r2SCAN+rVV10 predicts that the band of the rock of CH3 bonded to C (mixed with the rock of CH2 bonded to C and N; the 3rd highest in wavenumber of 3 such; 2 modes per cell) at the reacting site after the step N-H* + Hf(NEtMe)4 → N-Hf(NEtMe)3* + HNEtMe on low-cristobalite SiO2(101) (NH2 coverage: 4.9 nm⁻²) (cell covering 1.6 square nanometres) (remark: one of several forms of this termination; the product may have lower forms) has a contribution of the assigned motion to the band of 44 %.